We ran MACE-MPA-0 (machine-learned potential) on SrRh₂SiGe [#8] and found that its formation energy is -0.9 eV per atom. When Cu2BiSbS2F4 [Amm2] is calculated with r2SCAN meta-GGA, the lattice constant a is 7.184 Å, the lattice constant b is 3.855 Å, the lattice constant c is 12.45 Å, the density is 5.759 g/cm³ and the mean distance to the nearest neighbour is 2.216 Å.